Compound, Case, Functional, Remark, "Infrared intensity I_⊥ (per cell, field perpendicular to the surface plane) [km/mol]"
α-cristobalite SiO2(101) surface with 4.9 single silanol groups per nm², "band of the C-C stretch of CH bonded to two C and Hf (the lower in wavenumber of 2 such; 2 modes per cell) at the reacting site after the step O-H* + HfCp2Cl2 → O-Hf(C5H5)2Cl* + HCl, lateral cell size 1.6 nm²", r2SCAN+rVV10, not checked against measurements; the product may have lower forms, 2.2